aqueous [VF(OH)2(H2O)3], octahedral, triplet; B3LYP-D4/C-PCM with no outer waters; d(V–F): 1.923 Å; length of the shortest V–OH bond: 1.882 Å; maximum V–OH bond distance: 1.908 Å; min. V–water bond length: 2.137 Å; longest V–OH2 bond length: 2.244 Å